Computed values

r2SCAN0 gives Cs2AgAlF6 (Fm-3m, No. 225) a magnetic moment of 0.0 μB/atom. GGA-PBE predicts that Cs3Mo2Cl9 (R3m, No. 160) has a magnetic moment of 0.0 μB/atom. GGA-PBE predicts that MgTiBeB6 (P6mm, No. 183) has a magnetic moment of 0.0 μB/atom. r2SCAN+D4 predicts that Bi2WO6 (Aea2) has a magnetic moment of 0.0 μB/atom. r2SCAN+rVV10 predicts that Cu2WSe4 (I-42m) has a magnetic moment of 0.0 μB/atom. r2SCAN+rVV10 predicts that K2MgHfSe4 (P2/c, No. 13) has a magnetic moment of 0.0 μB/atom. r²SCAN gives Nb4Co8Al3Si (I4/mmm) a magnetic moment of 0.6 μB/atom. HSE06 gives TlAg5S3 (P63/mcm, No. 193) a magnetic moment of 0.0 μB/atom. r²SCAN gives LiCaScF6 (P-31c, No. 163) a magnetic moment of 0.0 μB/atom. r2SCAN+U gives KCuCoF7 (Imma) a magnetic moment of 0.2 μB/atom. r2SCAN+U gives Cs7V2F11 (P-6, No. 174) a magnetic moment of 0.0 μB/atom. GGA-PBE gives Sc3Ti(BO3)4 (R32, No. 155) a magnetic moment of 0.1 μB/atom. r2SCAN+rVV10 gives CdIn2S4 (I-4, No. 82) a magnetic moment of 0.0 μB/atom. HSEsol predicts that PbHgIn2Se4 (I422, No. 97) has a magnetic moment of 0.0 μB/atom. r2SCAN+rVV10 predicts that CsHgOBr (Pnma) has a magnetic moment of 0.0 μB/atom. GGA-PBE predicts that KTlCl4 (I41/a) has a magnetic moment of 0.0 μB/atom. r2SCAN+rVV10 gives Rb2AuInI6 (C2/m, No. 12) a magnetic moment of 0.0 μB/atom. r²SCAN gives CdThF6 (C2/m, No. 12) a magnetic moment of 0.0 μB/atom. GGA-PBE predicts that Tl2LaF5 (C2/c, No. 15) has a magnetic moment of 0.0 μB/atom. PBE+U predicts that CoF3 (C2/m, No. 12) has a magnetic moment of 0.0 μB/atom. r²SCAN gives VMnB3 (Cmcm, No. 63) a magnetic moment of 0.0 μB/atom. r²SCAN gives Lu3Ge4 (Cmcm, No. 63) a magnetic moment of 0.0 μB/atom. When TbGa (Cmcm) is measured, the saturation moment per atom is 4.5 μB (CrB type). GGA-PBE predicts that TbGa (Cmcm, No. 63) (remark: 4f moments left out) has a magnetic moment of 0.0 μB/atom. GGA-PBE predicts that Li3Mg2Zr2B2 (P-6m2) has a magnetic moment of 0.0 μB/atom.